LiGaCl4 (C2/m) was studied in PBE+D3(BJ), where its mean distance from the Li site to its 6 nearest neighbours equals 2.508 Å.
Within PBEsol, AuLiTe4 (P2/c) is found to have a mean distance from the Li site to its 6 nearest neighbours of 2.954 Å.